Calculated properties

r2SCAN ΔSCF on HSE06 geometries predicts that a Si atom (bonded to 1 H at 1.50 Å, 2 O at 1.64 Å and 1 Si at 2.28 Å; bonded to the added H; 0.5 Å into the amorphous SiO2 from the interface) at interstitial H (charge 0; spin moment 1 μB; 0.1 Å into the Si from the interface) in a stack of SiO2 on Si(001) (model 2) (remark: atoms' shifts narrowly missed their lab check; one small model of the interface; the mean of any spin-split line; the frozen core made Si's shifts 12% too large in test molecules) has a Si 2p core-level shift (CLS) referenced to the same atom in the defect-free cell of -0.07 eV.
r2SCAN ΔSCF on HSE06 geometries predicts that a Si atom (bonded to 4 C at 1.78 to 1.93 Å; 2.3 Å from the defect's centre; 4.4 Å into the 4H-SiC from the interface at the Si face (0001) of 4H-SiC) at a Si vacancy (charge -2; 5.8 Å into the 4H-SiC from the interface at the Si face (0001) of 4H-SiC) in a stack of SiO2 on the polar faces of 4H-SiC (remark: atoms' shifts narrowly missed their lab check; one small model of the interface; the frozen core made Si's shifts 12% too large in test molecules) has a Si 2p XPS peak shift toward higher binding energy relative to the mean line inside defect-free 4H-SiC of -0.78 eV.
r2SCAN ΔSCF on HSE06 geometries predicts that a Si atom (bonded to 1 O at 1.79 Å and 4 N at 1.79 to 2.00 Å; bonded to the added O; 3.2 Å into the amorphous Si3N4 from the interface) at interstitial O (charge -2; 2.6 Å into the amorphous Si3N4 from the interface) in a stack of SiO$_{2}$/Si$_{3}$N$_{4}$ interface (remark: atoms' shifts narrowly missed their lab check; one small model of the interface; the frozen core made Si's shifts 12% too large in test molecules) has a Si 2p core-level shift (CLS) referenced to the same atom in the defect-free cell of -0.94 eV.
PBEsol ΔSCF on r2SCAN geometries gives a Si atom (bonded to 3 O at 1.61 to 1.71 Å and 1 Si at 2.46 Å; 1.5 Å from the defect's centre; 3.0 Å into the amorphous SiO2 from the electrode's outer plane) at an O vacancy (3.9 Å into the amorphous SiO2 from the electrode's outer plane) in a stack of TiN(001)/a-SiO$_{2}$/TiN(001) (+1.7 O/nm²) (remark: atoms' shifts narrowly missed their lab check; one small model of the interface; the shift's zero is unsure by a few tenths of an eV; the frozen core made Si's shifts 12% too large in test molecules) a Si 2p binding energy shift with respect to the average in defect-free amorphous SiO$_{2}$ at 3–5.5 Å from the metal of -1.10 eV, a frozen-orbital (initial-state) contribution to the Si 2p BE shift relative to the mean line of defect-free amorphous SiO$_{2}$ at 3–5.5 Å from the metal of -0.29 eV and a Si 2p ΔBE, final-state part (ref. mean line 3–5.5 Å from the metal in defect-free a-SiO$_{2}$) of -0.81 eV.
r2SCAN ΔSCF on HSE06 geometries gives a Si atom (bonded to 1 H at 1.64 Å, 3 Si at 2.33 to 2.34 Å and 1 Ge at 2.56 Å; bonded to the added H; 0.4 Å into the Si0.5Ge0.5 from the interface) at interstitial H (charge -1; 0.5 Å into the Si from the interface) in a stack of fully strained Si$_{0.5}$Ge$_{0.5}$ on Si(001) (remark: atoms' shifts narrowly missed their lab check; one small model of the interface; the frozen core made Si's shifts 12% too large in test molecules) a Si 2p core-level shift (CLS) referenced to the same atom in the defect-free cell of -0.44 eV.
PBEsol ΔSCF on HSE06 geometries gives a Si atom (bonded to 1 H at 1.48 Å, 2 O at 1.63 to 1.64 Å and 1 Si at 2.36 Å; bonded to the added H; 0.1 Å into the Si0.75Ge0.25 from the interface) at interstitial H (charge 0; spin moment 1 μB; 0.9 Å into the amorphous SiO2 from the interface) in a stack of SiO$_{2}$ on strained Si$_{0.75}$Ge$_{0.25}$(001) lattice-matched in plane to Si (remark: atoms' shifts narrowly missed their lab check; one small model of the interface; the alloy is an ordered stand-in; the mean of any spin-split line; the frozen core made Si's shifts 12% too large in test molecules) a Si 2p core-level shift (CLS) referenced to the same atom in the defect-free cell of 0.11 eV.
r2SCAN ΔSCF on HSE06 geometries predicts that a Si atom (bonded to 3 O at 1.59 to 1.63 Å and 1 N at 1.72 Å; 3.0 Å from the defect's centre; 0.9 Å into the amorphous Si4O5N2 from the interface) at an N vacancy (charge 0; spin moment 1 μB; 3.0 Å into the amorphous Si4O5N2 from the interface) in a stack of Si$_{4}$O$_{5}$N$_{2}$/Si(001) (remark: atoms' shifts narrowly missed their lab check; one small model of the interface; the mean of any spin-split line; atoms move off their sites; the frozen core made Si's shifts 12% too large in test molecules) has a Si 2p core-level shift (CLS) referenced to the same atom in the defect-free cell of 0.41 eV.
PBEsol ΔSCF on r2SCAN geometries predicts that Ga on Si's site next to interstitial Ni in diamond cubic Si (Fd-3m) (charge -1, atom: Si with 3 Si at 2.34 Å and 1 Ga at 2.39 Å, 2.4 Å from the defect) (remark: such values missed their lab check; one k-point can split like atoms by about 0.3 eV; the frozen core may make Si's shifts 10 to 20% too large) has an E$_{B}$(Si 2p) − E$_{B}$(Si 2p, perfect crystal) of -0.66 eV.
PBEsol ΔSCF on r2SCAN geometries gives the (F$_\text{C}$ + C$_\text{Si}$) complex in 4H-SiC (P6$_{3}$mc, no. 186) (4H polytype, charge -1, on the C site with 4 Si at 1.88 to 1.90 Å and the Si site with 4 C at 1.89 to 1.90 Å, atom: Si with 1 F at 1.62 Å and 3 C at 1.83 to 1.86 Å, 1.6 Å from the defect) (remark: such values missed their lab check; the frozen core may make Si's shifts 10 to 20% too large) a Si 2p BE shift referenced to the same crystallographic site in the pristine host of 0.32 eV and a Si 2p binding energy minus its site-averaged value in the defect-free lattice of 0.30 eV.
PBEsol ΔSCF on HSE06 geometries gives a Si atom (bonded to 3 N at 1.77 to 1.86 Å; 0.0 Å from the defect's centre; 5.2 Å into the amorphous Si3N4 from the interface at the N face (000-1) of Al0.25Ga0.75N) at a Si dangling bond (backed by three N) (charge -1; 5.2 Å into the amorphous Si3N4 from the interface at the N face (000-1) of Al0.25Ga0.75N) in a stack of Al$_{0.25}$Ga$_{0.75}$N/Si$_{3}$N$_{4}$ heterostructure formed on the polar surfaces of Al$_{0.25}$Ga$_{0.75}$N (remark: atoms' shifts narrowly missed their lab check; one small model of the interface; the frozen core made Si's shifts 12% too large in test molecules) a Si 2p core-level shift (CLS) referenced to the same atom in the defect-free cell of -1.63 eV, an initial-state component of the Si 2p CLS vs. the same atom in the defect-free cell of -1.24 eV and a ΔE$_{B}$^final(Si 2p), screening term only, vs. the same atom without the defect of -0.39 eV.
PBEsol ΔSCF on HSE06 geometries predicts that a Si atom (bonded to 4 Si at 2.35 to 2.37 Å; 5.6 Å from the defect's centre; 8.6 Å into the Si from the other interface) at interstitial H (charge -1; 7.4 Å into the Si from the interface) in a stack of Al$_{2}$O$_{3}$/Si(001) (remark: atoms' shifts narrowly missed their lab check; one small model of the interface; the frozen core made Si's shifts 12% too large in test molecules) has a Si 2p core-level binding-energy shift ΔE$_{B}$ from the average peak position inside the pristine silicon of -0.28 eV, a silicon 2p chemical shift excluding final-state screening, referred to the average photoemission line inside the Si without the defect of -0.26 eV and a core-hole relaxation contribution to the Si 2p photoelectron binding-energy shift, with zero at the mean line inside the defect-free silicon of -0.02 eV.
r2SCAN ΔSCF predicts that the (Si$_\text{Hf}$ + B$_\text{Si}$) complex in hafnon (HfSiO$_{4}$) (charge -1, atom: Si with 5 O at 1.70 to 1.91 Å, part of the defect) (remark: such values missed their lab check; the frozen core may make Si's shifts 10 to 20% too large) has an E$_{B}$(Si 2p) − E$_{B}$(Si 2p, perfect crystal) of 1.52 eV, an initial-state Si 2p binding-energy shift with respect to the pristine crystal of 1.82 eV and a final-state contribution to the Si 2p core-level shift relative to the perfect crystal of -0.30 eV.